{"formula": "NbPt2", "sg": "Cmcm", "xc": "HSE06", "softest optical mode frequency at q = 0 (negative if unstable) [cm⁻¹]": 36.92}
{"formula": "monoclinic Ru5PtAl6", "sg": "C2/m, No. 12", "xc": "PBEsol", "remark": "doubtful: it relaxed to a cell whose proportions differ from the given one's by over 8%", "electronic density of states near the Fermi level (within about 0.4 eV) [states/eV per atom]": 0.631, "VRH shear modulus G [GPa]": 115.8, "Young's modulus (Voigt–Reuss–Hill average) [GPa]": 295.5, "maximum zone-centre vibrational frequency of the computational cell [cm⁻¹]": 358.0, "mixing enthalpy with respect to Pm-3m RuAl and Pm-3m PtAl [meV/atom]": -66.06, "Poisson's ratio νH in the Hill approximation": 0.276}
{"formula": "hexagonal CsY2TlSe4", "sg": "P-6m2, No. 187", "case": "+1% uniaxial strain along [0001], other dimensions held", "xc": "MS-B86bl", "calculated energy gap [eV]": 2.05}
{"formula": "hexagonal Mn3N", "sg": "P6_322, No. 182", "xc": "PBEsol", "remark": "not the ground state; without LO-TO splitting", "top zone-centre optical mode [cm⁻¹]": 636}